First-principles data

- Zr-Co-Au compound Zr$_{7}$Co$_{2}$Au$_{2}$ in Imm2: DFT-r2SCAN formation energy from the elements -0.29 eV per atom
- thallium lead neptunium chloride (TlPbNpCl$_{6}$) in P$\bar{3}$1c: r2SCAN+U formation energy from the elements -1.77 eV per atom
- Mn-Co-Pt-Zn compound MnCoPtZn in F$\bar{4}$3m: DFT-r2SCAN formation energy from the elements -0.37 eV per atom
- Ti6TaMo2 in C2/m: DFT-r2SCAN formation energy from the elements -0.05 eV per atom